DFT results

1. single Na adatom on a free-standing pristine GaS monolayer, where it lands, in a periodic sheet of 64 atoms: HSE06+rVV10 on r2SCAN+rVV10 geometries (remark: the spin state depends on the k-mesh) highest filled level relative to the vacuum (on the atom's side) -2.94 eV, lowest empty level relative to the vacuum (on the atom's side) -2.69 eV